r2SCAN+rVV10 run on YF3(010) with a single YF3 unit added, added Y atom (originally bonded to 6 F) carrying 1 acac (the surface has 1 F fewer), 1.66 nm² cell finished: Bader net atomic charge (NAC) of Y = 2.36 e, combined Bader charge of the ligands = -0.74 e, outward displacement Δz of the yttrium atom = -0.02 Å, shortest Y–surface bond length = 2.12 Å, CN of Y to the surface (remaining bonds, excluding ligands) = 5